[PtCl(OH)₅]²⁻(aq), geometry: octahedral, multiplicity: 1 by ωB97M-V/SMD//B3LYP-D4 with no outer waters -> HOMO energy -9.196 eV, LUMO energy (may be a diffuse state) 0.644 eV, continuum solvation energy -880.3 kJ/mol, dipole moment (about the center of mass) 1.75 D
aqueous-phase C₄H₈NO₄⁺, singlet, protonated at amine N and carboxyl O ×2; ligand, in any protonation state: iminodiacetate by ωB97M-V/SMD//B3LYP-D4 with no outer waters -> HOMO energy -11.271 eV, LUMO energy (may be a diffuse state) 0.778 eV, continuum solvation energy -318.7 kJ/mol, dipole moment (about the center of mass) 2.83 D
aqueous [In(H₂PO₄)(H₂O)₅]²⁺ ion, octahedral, singlet, ligand bound by 1 phosphoryl O, protonated at phosphoryl O ×2; ligand, in any protonation state: phosphate by ωB97M-V/SMD//B3LYP-D4 with no outer waters -> HOMO energy -11.236 eV, LUMO energy (may be a diffuse state) -0.101 eV, continuum solvation energy -1019.2 kJ/mol, dipole moment (about the center of mass) 20.95 D
[Au(NH₃)₄]³⁺(aq), singlet, square-planar structure by ωB97M-V/SMD//B3LYP-D4 with no outer waters -> HOMO energy -13.469 eV, LUMO energy (may be a diffuse state) -1.561 eV, continuum solvation energy -1954.3 kJ/mol, dipole moment (about the center of mass) 0.03 D
aqueous [Zn(C2H2N3)(H2O)5]⁺, octahedral, singlet, ligand bound by 1 ring N; ligand, in any protonation state: 1,2,3-triazole by ωB97M-V/SMD//B3LYP-D4 with no outer waters -> HOMO energy -9.468 eV, LUMO energy (may be a diffuse state) 0.491 eV, continuum solvation energy -309.9 kJ/mol, dipole moment (about the center of mass) 8.36 D
[SbCl₃(OH)₂]²⁻(aq), distorted square-pyramidal environment, total spin 0 by ωB97M-V/SMD//B3LYP-D4 with no outer waters -> HOMO energy -8.367 eV, LUMO energy (may be a diffuse state) 0.846 eV, continuum solvation energy -720.2 kJ/mol, dipole moment (about the center of mass) 5.85 D
aqueous [Ni(C₁₀H₈N₂)(H₂O)₄]²⁺ ion, octahedral, triplet, ligand bound by 2 ring N; ligand, in any protonation state: 2,2′-bipyridine by ωB97M-V/SMD//B3LYP-D4 with no outer waters -> HOMO energy -9.295 eV, LUMO energy (may be a diffuse state) -0.334 eV, continuum solvation energy -740.5 kJ/mol, dipole moment (about the center of mass) 6.60 D
aqueous [MoOF5]⁻, octahedral, singlet by ωB97M-V/SMD//B3LYP-D4 with no outer waters -> HOMO energy -12.560 eV, LUMO energy (may be a diffuse state) -1.786 eV, continuum solvation energy -203.5 kJ/mol, dipole moment (about the center of mass) 2.85 D
[MoO₂(OH)₂(H₂O)] dissolved in water, distorted trigonal bipyramidal, singlet by ωB97M-V/SMD//B3LYP-D4 with no outer waters -> HOMO energy -11.196 eV, LUMO energy (may be a diffuse state) 0.038 eV, continuum solvation energy -120.3 kJ/mol, dipole moment 10.47 D
aqueous [Ga(H₃SiO₄)(H₂O)₅]²⁺ ion, octahedral, singlet, ligand bound by 1 O, protonated at O ×3; ligand, in any protonation state: silicate by ωB97M-V/SMD//B3LYP-D4 with no outer waters -> HOMO energy -11.667 eV, LUMO energy (may be a diffuse state) 0.185 eV, continuum solvation energy -963.3 kJ/mol, dipole moment (about the center of mass) 16.50 D
aqueous [Au(C3H4N2)(H2O)3]³⁺, square planar, singlet, ligand bound by 1 ring N, protonated at ring N; ligand, in any protonation state: imidazole by ωB97M-V/SMD//B3LYP-D4 with no outer waters -> HOMO energy -10.127 eV, LUMO energy (may be a diffuse state) -2.750 eV, continuum solvation energy -1886.9 kJ/mol, dipole moment (about the center of mass) 1.22 D
aqueous [Sc(NH3)(OH)(H2O)4]²⁺, octahedral, singlet by ωB97M-V/SMD//B3LYP-D4 with no outer waters -> HOMO energy -11.391 eV, LUMO energy (may be a diffuse state) 0.343 eV, continuum solvation energy -897.9 kJ/mol, dipole moment (about the center of mass) 8.46 D
aqueous [Pt(NH₃)₄]²⁺ ion, singlet, square-planar structure by ωB97M-V/SMD//B3LYP-D4 with no outer waters -> HOMO energy -9.701 eV, LUMO energy (may be a diffuse state) 0.690 eV, continuum solvation energy -861.5 kJ/mol, dipole moment (about the center of mass) 0.26 D
aqueous [TeF(OH)3(H2O)], distorted square pyramidal, singlet by ωB97M-V/SMD//B3LYP-D4 with no outer waters -> HOMO energy -10.385 eV, LUMO energy (may be a diffuse state) 0.528 eV, continuum solvation energy -141.4 kJ/mol, dipole moment 11.74 D
aqueous [Cu(C₂H₆O₂)(H₂O)₅]²⁺ ion, octahedral, doublet, ligand bound by 1 alcohol OH, protonated at alcohol O and coordinated alcohol O; ligand, in any protonation state: ethylene glycol by ωB97M-V/SMD//B3LYP-D4 with no outer waters -> HOMO energy -10.742 eV, LUMO energy (may be a diffuse state) -1.034 eV, continuum solvation energy -847.0 kJ/mol, dipole moment (about the center of mass) 2.62 D
aqueous [Co(C2H3O3)(H2O)4]⁺, octahedral, quartet, ligand bound by 1 alcohol OH and 1 carboxyl O, protonated at coordinated alcohol O; ligand, in any protonation state: glycolate by ωB97M-V/SMD//B3LYP-D4 with no outer waters -> HOMO energy -10.045 eV, LUMO energy (may be a diffuse state) 0.457 eV, continuum solvation energy -435.4 kJ/mol, dipole moment (about the center of mass) 19.78 D
[In(C₆H₄O₂)₂(H₂O)₂]- (solvent: water), octahedral, singlet, ligand bound by 4 phenolic O; ligand, in any protonation state: catecholate by ωB97M-V/SMD//B3LYP-D4 with no outer waters -> HOMO energy -7.238 eV, LUMO energy (may be a diffuse state) 0.453 eV, continuum solvation energy -292.9 kJ/mol, dipole moment (about the center of mass) 3.55 D
[Zr(CH₃O₃S)(OH)₃(H₂O)₂] dissolved in water, distorted octahedral, singlet, ligand bound by 1 sulfuryl O; ligand, in any protonation state: methanesulfonate by ωB97M-V/SMD//B3LYP-D4 with no outer waters -> HOMO energy -10.761 eV, LUMO energy (may be a diffuse state) 0.585 eV, continuum solvation energy -138.2 kJ/mol, dipole moment 4.85 D
solute CH₂N₄ in liquid H2O, singlet, protonated at ring N; ligand, in any protonation state: tetrazolate by ωB97M-V/SMD//B3LYP-D4 with no outer waters -> HOMO energy -11.081 eV, LUMO energy (may be a diffuse state) 1.472 eV, continuum solvation energy -57.6 kJ/mol, dipole moment 7.49 D
[Fe(C₆H₄O₂)(OH)(H₂O)₃] dissolved in water, distorted octahedral, sextet, ligand bound by 2 phenolic O; ligand, in any protonation state: catecholate by ωB97M-V/SMD//B3LYP-D4 with no outer waters -> HOMO energy -7.459 eV, LUMO energy (may be a diffuse state) -0.627 eV, continuum solvation energy -202.2 kJ/mol, dipole moment 16.82 D
[Hg(OH)₂(H₂O)] dissolved in water, T-shaped, singlet by ωB97M-V/SMD//B3LYP-D4 with no outer waters -> HOMO energy -10.406 eV, LUMO energy (may be a diffuse state) 0.484 eV, continuum solvation energy -86.6 kJ/mol, dipole moment 2.95 D
aqueous [Fe(NH₃)₅(H₂O)]²⁺ ion, oct., mult. = 5 by ωB97M-V/SMD//B3LYP-D4 with no outer waters -> HOMO energy -8.195 eV, LUMO energy (may be a diffuse state) 0.640 eV, continuum solvation energy -788.1 kJ/mol, dipole moment (about the center of mass) 1.79 D
aqueous [Ni(C2H4NO2)(H2O)4]⁺, octahedral, triplet, ligand bound by 1 O on N and 1 carbonyl O, protonated at amide N; ligand, in any protonation state: acetohydroxamate by ωB97M-V/SMD//B3LYP-D4 with no outer waters (remark: a structure keeps a stray imaginary mode) -> HOMO energy -8.526 eV, LUMO energy (may be a diffuse state) 0.519 eV, continuum solvation energy -294.8 kJ/mol, dipole moment (about the center of mass) 2.14 D
aqueous [MoO3(C2H4NO2)(OH)]²⁻, distorted trigonal bipyramidal, singlet, ligand bound by 1 amine N; ligand, in any protonation state: glycinate by ωB97M-V/SMD//B3LYP-D4 with no outer waters -> HOMO energy -9.492 eV, LUMO energy (may be a diffuse state) 0.991 eV, continuum solvation energy -812.1 kJ/mol, dipole moment (about the center of mass) 7.29 D